Calculated properties

Task: estimate the PBEsol result for Ga substituting for Si (next to 3 Si and 1 Sn) in SnSi3 (R3m) (under +3% of biaxial strain in the (0001) plane ({111} on the underlying cubic axes), 1 in 21).
Answer: lattice constant a 4.156 Å, lattice constant c 19.70 Å, mean distance from the doped site to its 4 nearest neighbours 2.547 Å and change in volume per atom 0.536 %

Q: What does r2SCAN give for silver on a lattice site in bcc In (sublattice concentration 1/32)?
A: The lattice constant a is 3.747 Å, the mean distance from the doped site to its 8 nearest neighbours is 3.046 Å and the change in volume per atom is -1.194 %.